Calculated properties

r²SCAN+U+rVV10 predicts that triclinic Mn7As10O18Br8 [P-1] has a formation energy per atom of -1.43 eV per atom. r²SCANh predicts that tetragonal Be16OSe8S7 [I-42m] has a formation energy per atom of -1.14 eV per atom.